Simulation summary

With r²SCAN+rVV10 with PBEsol's Born charges and ε∞, we obtain for SrTiO3 crystallized in a perovskite lattice ((111) film at +1% biaxial strain, space group Cc, pseudocubic axes a ≤ b ≤ c, single domain at 0 K and fixed strain) (remark: this method missed its lab check; a very soft mode makes the permittivity uncertain normal to the film; functionals disagree over twofold along one direction; functionals disagree on how polar it is; the cell is polar, so this may be a frozen ferroelectric's response; omits the quantum motion that keeps real SrTiO3 non-polar) a static κ along the b axis of 330.
Calculations on perovskite RbTaO3 (stress-free, space group Amm2, pseudocubic axes a ≤ b ≤ c, single domain at 0 K and fixed strain) with r²SCAN+rVV10 with PBEsol's Born charges and ε∞ (remark: this method missed its lab check; a very soft mode makes the permittivity uncertain along one axis; functionals disagree over twofold along one direction; functionals disagree on whether it's polar; the cell is polar, so this may be a frozen ferroelectric's response; one mode may be slightly unstable; the soft mode is very sensitive to the pseudopotentials) yield a static κ along the b axis of 76.6 and a total (ionic + electronic) dielectric constant in the c direction of 76.6.